Within PET-MAD (a learned potential), the O/Ni(111) system after a total O$_{2}$ exposure of 3 L at T = 350 K is found to have an adsorption energy of the last-adsorbed oxygen atoms of -2.45 eV and a ⟨E$_{ads}$(O)⟩ of -3.15 eV. O$_{ads}$ on Pt(111) covered with one monolayer of Rh and then dosed with 7 L of O$_{2}$ at 600 K was studied in r2SCAN (VASP), where its adsorption energy of the last-adsorbed oxygen atoms equals -2.70 eV and its ⟨E$_{ads}$(O)⟩ equals -2.68 eV. Within PET-MAD (a learned potential), the oxygen adlayer formed by 30 langmuirs of O$_{2}$ at 400 K on Ru(0001) strained by +2% is found to have an adsorption energy of the last-adsorbed oxygen atoms of -2.27 eV and a ⟨E$_{ads}$(O)⟩ of -3.23 eV. the O/Pt(111) system after a total O$_{2}$ exposure of 30 L at T = 200 K was studied in the mean of r2SCAN and BEEF-vdW (remark: a saddle wasn't confirmed), where its adsorption energy of the last-adsorbed oxygen atoms equals -1.08 eV and its ⟨E$_{ads}$(O)⟩ equals -1.08 eV. Within BEEF-vdW (VASP), the O/Co(0001) system after a total O$_{2}$ exposure of 1.4 L at T = 350 K is found to have an adsorption energy of the last-adsorbed oxygen atoms of -2.44 eV and a ⟨E$_{ads}$(O)⟩ of -2.42 eV. Within r2SCAN (VASP), O$_{ads}$ on Ir(111) covered with one monolayer of Rh and then dosed with 100 L of O$_{2}$ at 300 K is found to have an adsorption energy of the last-adsorbed oxygen atoms of -1.69 eV and a ⟨E$_{ads}$(O)⟩ of -1.90 eV.